Relaxed structures from a DFT study of the reaction N-InMe(NH2)* + NH3 → N-In(NH2)2* + CH4 (co-reactant's ligand exchange; following N-H* + InMe3 → N-InMe2* + CH4 and then N-InMe2* + NH3 → N-InMe(NH2)* + CH4; the grafted In is bonded to one N and two NH2 of the surface) on β-Si3N4(0001) with 6.0 NH2 and 6.0 NH per nm²

They can include metastable forms, forms that only their symmetry keeps from distorting, and reference structures, such as a clean host or a free molecule. Many lattices were held, and may come from another functional. Learned potentials proposed many of the starting structures, and made any amorphous part.

A slab (48 H, 1 In, 71 N and 45 Si atoms), relaxed in r2SCAN+rVV10 with the first 60 atoms held:
165
Lattice="13.1581 0 0 -6.5791 11.3953 0 0 0 25" pbc="T T F"
H 10.907 0.976 6
H 6.859 1.361 6
H 1.971 1.461 6
H 4.328 4.775 6
H 0.28 5.159 6
H 8.55 5.26 6
H -2.251 8.573 6
H 6.859 8.958 6
H 1.971 9.058 6
H 4.546 1.866 6.36
H -0.657 2.727 6.36
H 9.268 3.005 6.359
H -2.033 5.664 6.36
H 5.922 6.525 6.36
H 2.69 6.803 6.359
H 4.546 9.463 6.36
H -0.657 10.323 6.36
H -3.89 10.602 6.359
N 8.772 0 7.197
Si 10.487 0.212 7.197
Si 7.731 1.378 7.197
Si 1.52 2.207 7.197
N -0.203 2.392 7.197
N 4.609 2.426 7.197
N 8.752 2.779 7.197
N 2.193 3.798 7.197
Si 3.908 4.011 7.197
Si 1.152 5.177 7.197
Si 8.099 6.006 7.197
N -1.97 6.225 7.197
N 6.376 6.19 7.197
N 2.173 6.577 7.197
N -4.386 7.597 7.197
Si -2.672 7.809 7.197
Si 7.731 8.975 7.197
Si 1.52 9.804 7.197
N -0.203 9.989 7.197
N 4.609 10.023 7.197
N -4.406 10.375 7.197
N 4.386 0 8.649
N 10.985 1.02 8.649
N 1.97 1.372 8.649
N 6.782 1.406 8.649
Si 5.059 1.591 8.649
Si -1.152 2.42 8.649
Si 9.251 3.586 8.649
N -2.193 3.798 8.649
N 4.406 4.818 8.649
N 0.203 5.205 8.649
N 8.549 5.171 8.649
Si -1.52 5.39 8.649
Si 5.427 6.218 8.649
Si 2.672 7.384 8.649
N 4.386 7.597 8.649
N -2.173 8.617 8.649
N 1.97 8.969 8.649
N 6.782 9.003 8.649
Si 5.059 9.188 8.649
Si -1.152 10.017 8.649
Si -3.908 11.183 8.649
Si 10.492 0.195 10.098
Si 7.739 1.385 10.094
Si 1.507 2.207 10.108
N -0.219 2.395 10.088
N 4.616 2.41 10.099
N 8.751 2.794 10.093
N 2.194 3.798 10.124
Si 3.913 3.997 10.102
Si 1.161 5.187 10.099
Si 8.084 6.008 10.101
N -1.96 6.219 10.095
N 6.36 6.186 10.096
N 2.188 6.582 10.09
N -4.383 7.597 10.134
Si -2.663 7.805 10.103
Si 7.739 8.986 10.102
Si 1.506 9.801 10.098
N -0.22 9.989 10.102
N 4.625 10.009 10.096
N -4.395 10.388 10.101
N 2.192 11.394 10.121
N 10.983 1.007 11.544
Si -1.182 2.418 11.533
Si 2.674 7.393 11.549
N 1.987 8.971 11.53
N 1.948 1.383 11.568
N 6.793 1.412 11.552
Si 5.072 1.58 11.556
Si 9.238 3.606 11.551
N 10.95 3.81 11.63
N 4.421 4.783 11.563
N 0.216 5.219 11.552
N 8.523 5.178 11.56
Si -1.499 5.388 11.551
Si 5.417 6.195 11.56
N 4.393 7.587 11.649
N -2.174 8.61 11.566
N 6.801 9.002 11.556
Si 5.079 9.178 11.557
Si -1.132 10.006 11.596
Si -3.911 11.208 11.559
N -2.189 11.392 11.66
N -0.202 2.443 12.909
N 8.755 2.721 12.937
N 6.417 6.21 12.95
N -2.009 6.253 12.942
N 2.175 6.51 12.926
N 4.589 10.049 12.941
N -4.403 10.316 12.933
Si 10.494 0.222 13.009
Si 7.757 1.335 12.978
Si 1.477 2.21 13.042
N 4.576 2.434 12.96
Si 3.891 4.008 13.023
Si 1.151 5.145 13.014
Si 8.109 6.005 13.022
Si -2.698 7.813 12.995
Si 7.718 8.967 13.025
Si 1.539 9.782 12.997
N -0.141 9.988 12.964
N 2.21 11.378 13.148
N 2.195 3.779 13.15
N 8.764 7.6 13.186
H 9.533 2.644 13.597
H -0.544 3.104 13.605
H -2.447 5.617 13.611
H 2.929 6.468 13.613
H 6.071 6.891 13.625
H 4.118 9.426 13.604
H 4.242 1.795 13.682
H -3.954 10.642 13.782
N 10.895 1.132 14.424
N 4.321 4.903 14.434
N 0.167 5.05 14.422
N 8.694 5.176 14.423
N 6.74 8.909 14.44
N 2.181 8.973 14.383
N 6.791 1.33 14.462
N 1.661 1.424 14.543
H 6.146 2.116 14.506
H 8.419 4.209 14.532
H 1.894 8.012 14.52
N -2.157 8.563 14.529
H 1.091 0.587 14.609
H 11.863 1.38 14.578
H 5.295 5.123 14.587
H -0.539 5.739 14.62
H 6.022 9.607 14.574
In -0.876 10.612 14.836
H 2.586 1.2 14.932
H -1.369 8.018 14.877
H 0.583 4.645 15.248
H -2.899 8.462 15.218
H 2.064 9.514 15.236
H 10.469 0.773 15.27
H 7.416 1.353 15.266
H 3.857 4.608 15.283
H 8.599 5.689 15.289
H 7.186 8.635 15.303
N 4.083 0.328 15.611
H -3.084 11.128 16.193
H 4.479 1 16.267
N 0.344 10.103 16.486
H 0.518 9.106 16.591
H -0.113 10.384 17.351

A slab (48 H, 1 In, 71 N and 45 Si atoms), relaxed in r2SCAN+rVV10 with the first 60 atoms held:
165
Lattice="13.1581 0 0 -6.5791 11.3953 0 0 0 25" pbc="T T F"
H 10.907 0.976 6
H 6.859 1.361 6
H 1.971 1.461 6
H 4.328 4.775 6
H 0.28 5.159 6
H 8.55 5.26 6
H -2.251 8.573 6
H 6.859 8.958 6
H 1.971 9.058 6
H 4.546 1.866 6.36
H -0.657 2.727 6.36
H 9.268 3.005 6.359
H -2.033 5.664 6.36
H 5.922 6.525 6.36
H 2.69 6.803 6.359
H 4.546 9.463 6.36
H -0.657 10.323 6.36
H -3.89 10.602 6.359
N 8.772 0 7.197
Si 10.487 0.212 7.197
Si 7.731 1.378 7.197
Si 1.52 2.207 7.197
N -0.203 2.392 7.197
N 4.609 2.426 7.197
N 8.752 2.779 7.197
N 2.193 3.798 7.197
Si 3.908 4.011 7.197
Si 1.152 5.177 7.197
Si 8.099 6.006 7.197
N -1.97 6.225 7.197
N 6.376 6.19 7.197
N 2.173 6.577 7.197
N -4.386 7.597 7.197
Si -2.672 7.809 7.197
Si 7.731 8.975 7.197
Si 1.52 9.804 7.197
N -0.203 9.989 7.197
N 4.609 10.023 7.197
N -4.406 10.375 7.197
N 4.386 0 8.649
N 10.985 1.02 8.649
N 1.97 1.372 8.649
N 6.782 1.406 8.649
Si 5.059 1.591 8.649
Si -1.152 2.42 8.649
Si 9.251 3.586 8.649
N -2.193 3.798 8.649
N 4.406 4.818 8.649
N 0.203 5.205 8.649
N 8.549 5.171 8.649
Si -1.52 5.39 8.649
Si 5.427 6.218 8.649
Si 2.672 7.384 8.649
N 4.386 7.597 8.649
N -2.173 8.617 8.649
N 1.97 8.969 8.649
N 6.782 9.003 8.649
Si 5.059 9.188 8.649
Si -1.152 10.017 8.649
Si -3.908 11.183 8.649
Si 10.492 0.195 10.098
Si 7.739 1.385 10.094
Si 1.507 2.207 10.108
N -0.219 2.395 10.087
N 4.616 2.41 10.099
N 8.751 2.794 10.093
N 2.194 3.798 10.124
Si 3.913 3.997 10.102
Si 1.161 5.187 10.099
Si 8.084 6.008 10.101
N -1.96 6.219 10.094
N 6.36 6.186 10.096
N 2.188 6.582 10.089
N -4.383 7.597 10.134
Si -2.663 7.805 10.103
Si 7.739 8.986 10.102
Si 1.505 9.801 10.098
N -0.22 9.989 10.102
N 4.625 10.009 10.096
N -4.395 10.388 10.101
N 2.192 11.394 10.122
N 10.984 1.006 11.544
Si -1.182 2.417 11.532
Si -1.499 5.387 11.55
Si 2.674 7.393 11.549
N 1.986 8.971 11.531
N 1.947 1.384 11.568
N 6.793 1.413 11.552
Si 5.071 1.58 11.556
Si 9.238 3.606 11.55
N 10.951 3.81 11.628
N 4.422 4.782 11.563
N 0.216 5.219 11.551
N 8.524 5.178 11.56
Si 5.417 6.195 11.561
N 4.393 7.587 11.649
N -2.173 8.61 11.566
N 6.801 9.003 11.557
Si 5.079 9.177 11.557
Si -1.132 10.006 11.596
Si -3.912 11.208 11.559
N -2.19 11.393 11.66
N -0.203 2.444 12.908
N 8.757 2.721 12.936
N 6.418 6.21 12.949
N -2.01 6.251 12.94
N 2.176 6.509 12.925
N 4.587 10.048 12.941
N -4.403 10.316 12.933
Si 10.494 0.221 13.009
Si 7.758 1.336 12.976
Si 1.476 2.21 13.042
N 4.574 2.433 12.96
Si 3.89 4.008 13.023
Si 1.15 5.145 13.014
Si 8.11 6.006 13.023
Si -2.696 7.812 12.995
Si 7.719 8.967 13.026
Si 1.538 9.782 12.998
N -0.141 9.992 12.965
N 2.21 11.378 13.148
N 2.195 3.779 13.151
N 8.766 7.6 13.189
H 9.537 2.642 13.595
H -0.546 3.104 13.604
H -2.45 5.615 13.609
H 2.93 6.467 13.612
H 6.072 6.892 13.626
H 4.113 9.425 13.603
H 4.234 1.794 13.678
H -3.939 10.628 13.779
N 10.897 1.131 14.424
N 4.321 4.902 14.434
N 0.168 5.052 14.422
N 8.695 5.174 14.422
N 6.735 8.906 14.438
N 2.179 8.972 14.383
N 6.79 1.338 14.459
N 1.657 1.424 14.543
H 6.137 2.12 14.486
H 8.421 4.206 14.527
H 1.895 8.009 14.512
N -2.145 8.563 14.525
H 1.092 0.584 14.602
H 11.866 1.378 14.575
H 5.295 5.123 14.589
H -0.546 5.733 14.621
H 6.017 9.605 14.564
H -1.332 8.037 14.844
In -0.875 10.627 14.835
H 2.582 1.199 14.931
H 0.575 4.634 15.246
H -2.866 8.428 15.23
H 2.048 9.508 15.239
H 10.476 0.766 15.27
H 7.412 1.381 15.264
H 3.854 4.612 15.283
H 8.595 5.685 15.29
H 7.187 8.65 15.304
N 4.082 0.339 15.609
H -3.074 11.141 16.204
H 4.477 1.024 16.253
N 0.347 10.104 16.481
H 0.487 9.103 16.6
H -0.093 10.412 17.346
